Calculated properties

Compound & Symmetry & Method & Remark & Result \\
\hline
Zr4FeCo & I422 & r2SCAN & - & volume 19 Å³ per atom \\
SnZrSi2O7 & C2 & mTASK & - & theoretical band gap 4.5 eV \\
Cs2GeClBr5 & I4mm & r2SCAN & without LO-TO splitting & highest zone-center phonon frequency 271 cm⁻¹ \\
ScCuS2 & P3m1 & HSE06 & - & lowest optical phonon at the zone centre (negative if imaginary) 94.31 cm⁻¹ \\